Computed values

* Cd1 Mg4 Se3 Te2 in Cm, no. 8: PBEsol ΔEf -0.95 eV per atom
* Al2 Co2 Si1 in P3̄m1, no. 164: MACE-MPA-0 (machine-learned potential) ΔEf -0.54 eV per atom
* CaSiSeO6 in P312: WC (remark: doubtful: it includes the strain energy of another functional's geometry) ΔEf -2.00 eV per atom
* S2 Se1 Te2 Zn5 in C2/m, no. 12: r2SCAN ΔEf -0.44 eV per atom
* InAl4As4Sb in I-4m2: r2SCAN ΔEf -0.48 eV per atom
* Au6 Li1 V1 in P4/mmm, no. 123: PBEsol ΔEf -0.12 eV per atom
* La1 P1 Zn1 in P6₃/mmc, no. 194: r2SCAN ΔEf -1.01 eV per atom
* YNiAg in Pmma: r2SCAN ΔEf -0.29 eV per atom